Computed values

TaTe5 in Cmcm, no. 63 by r²SCAN, from the Fermi surface => mean plasma frequency 3.58 eV
AuGe2 in Pnnm by r²SCAN, from the Fermi surface => mean plasma frequency 5.73 eV
C14 MgIr2 by r²SCAN+rVV10, from the Fermi surface => mean plasma frequency 4.41 eV
Sc2InS in R-3m, no. 166 by r²SCAN, from the Fermi surface => mean plasma frequency 3.69 eV
Ho2Ir2Si in Immm, no. 71 by r²SCAN, from the Fermi surface => mean plasma frequency 4.43 eV
Nb3Te in Pm-3n by r²SCAN, from the Fermi surface => mean plasma frequency 4.61 eV
half-Heusler VCoSb by r²SCAN, from the Fermi surface => mean plasma frequency 1.90 eV
ScAl2Ge2 in P-3m1, no. 164 by r²SCAN, from the Fermi surface => mean plasma frequency 4.50 eV